Simulation summary

| crystal | symmetry | functional | ρ [g/cc] | mean nearest-neighbour distance [Å] | unit-cell edge length a [Å] | unit cell dimension b [Å] | c [Å] | angle β between the conventional lattice vectors a and c [degrees] |
|---|---|---|---|---|---|---|---|---|
| BaCuSbSe3 | P21/m, monoclinic | PBEsol | 5.875 | 2.718 | 8.795 | 4.112 | 9.034 | 104.5 |